DFT results

Q: What does r²SCAN+rVV10 give for Bi<sub>7</sub>CoSb<sub>24</sub>Se<sub>48</sub> (space group P1) (remark: the magnetic order is undecided)?
A: The net moment is 0.04 μB per atom.

Q: What does r2SCAN meta-GGA give for Mg<sub>36</sub>FeIr<sub>17</sub> (space group P4/mmm) (spin-restricted)?
A: The energy of formation is -0.30 eV per atom.

Q: What does r2SCAN meta-GGA give for Ni<sub>4</sub>GeSi<sub>3</sub> (space group P2<sub>1</sub>/m)?
A: The volume is 12.2 Å³ per atom.

Q: What does r2SCAN meta-GGA give for wolframite-type MgWO<sub>4</sub>?
A: The hole self-trapping energy is 0.712 eV and the depth of the self-trapped hole's level is 1.91 eV.

Task: estimate the r2SCAN meta-GGA result for FePt<sub>3</sub>Be<sub>2</sub> (space group P4/mmm).
Answer: net moment 0.60 μB per atom

Q: What does r2SCAN meta-GGA give for the (211) face of Pr<sub>2</sub>ErSi<sub>2</sub> (space group P4/mbm)?
A: The work function is 3.19 eV.

Task: estimate the r2SCAN meta-GGA result for the (001) face of Tb<sub>3</sub>Cu<sub>4</sub>Ge<sub>4</sub> (space group Immm).
Answer: surface energy 1.58 J/m²

Task: estimate the r2SCAN meta-GGA result for a neutral O vacancy defect in Ca<sub>2</sub>SnO<sub>4</sub> (space group Pbam).
Answer: change of the net moment by a vacancy 0.00 μB

Task: estimate the r2SCAN meta-GGA result for Ag<sub>3</sub>O<sub>4</sub> (space group P2<sub>1</sub>/c).
Answer: shear modulus 30 GPa and Young's modulus 79 GPa

Q: What does r²SCAN+rVV10 give for Ag<sub>2</sub>CdSn<sub>3</sub>Se<sub>8</sub> (space group R-3m)?
A: The shear modulus is 16.9 GPa and the Young's modulus is 46.4 GPa.

Task: estimate the r²SCAN+rVV10 result for a neutral N vacancy in La3CrN5 (space group I4/mcm) (N-rich).
Answer: defect formation energy 1.26 eV

Task: estimate the r2SCAN meta-GGA result for the (101) surface of Zr4RuPd (space group I422).
Answer: surface energy 1.76 J/m²

Task: estimate the r2SCAN meta-GGA result for Mn<sub>2</sub>Sb<sub>2</sub>O<sub>7</sub> (space group Fd-3m).
Answer: largest atomic moment 4.28 μB, magnetisation 0.00 T and lead of parallel spins over the best other order -11 meV per magnetic atom

Q: What does r2SCAN meta-GGA give for Hg<sub>2</sub>Ru<sub>2</sub>O<sub>7</sub> (space group Fd-3m)?
A: The shear modulus is 83 GPa and the Young's modulus is 216 GPa.

Task: estimate the band alignment (HSE06, as a correction to r²SCAN+rVV10) result for the (130) face of BaYCuTe<sub>3</sub> (space group Cmcm) (remark: about 1.0 eV less on a face of like energy).
Answer: barrier for electrons from silicon by HSE06 at the most stable face 1.20 eV

Q: What does r2SCAN meta-GGA give for interstitial He in V5SiC2 (space group I4/mcm)?
A: The binding energy of one added He atom is -3.89 eV, the volume that one added He atom takes up is 3.9 Å³ and the change of the cell's net moment with one He atom added is 0.00 μB.